Formula & Case & Functional & Remark & Result \\
\hline
unsupported 8-cation-layer HfO$_2$ ($\bar{1}$01) slab cleaved from the monoclinic P21/c phase & both in-plane lattice parameters strained by -3%, bare faces & HSE06 on r²SCAN+rVV10 geometries & not checked against measurements; the k-mesh can miss a band edge & depth of the bulk conduction band minimum below the mean vacuum level of the two faces 2.00 eV \\
antipolar Pbca ZrO$_2$ (100) slab in vacuum (6 cation layers) & indexing cell 10.1 × 5.3 × 5.1 Å, biaxial strain: +3%, adsorbates: none & r²SCAN+rVV10 & not checked against measurements; it may have no barrier to the lower form; only metastable; the k-mesh can miss a band edge & depth of the bulk conduction band minimum below the mean vacuum level of the two faces 3.79 eV \\
unsupported 5-cation-layer Hf$_{0.5}$Zr$_{0.5}$O$_2$ (111) slab cleaved from the monoclinic P21/c phase & hafnium planes alternating with zirconium planes, each surface carrying 4 NH in place of 4 O per 49 Å² cell & r²SCAN+rVV10 & not checked against measurements; sensitive to the arrangement of H; the k-mesh can miss a band edge & E$_{vac}$ − E$_{CBM}$(bulk) at the surface with the higher vacuum level 1.39 eV; E$_{ea}$ relative to the bulk conduction-band edge (face with the lower vacuum energy) 1.36 eV \\